Calculated properties

crystal	case	theory	remark	segregation energy from substitutional solution in the CuAl2 bulk (negative when the solute is bound) [eV]
S substituting for Cu at the metastable form of the Σ5 (310)[001] symmetric tilt grain boundary in θ-CuAl2	substituting on the most compressed Cu site, one solute atom per 0.91 nm²	r2SCAN	not checked against measurements; the solute relaxes over 1 Å off that site	-0.39